Computed values

PBEsol predicts that Ti5Ge(010) surface [#65] (19.1 Å thick film) has a surface energy of 2.15 J/m2.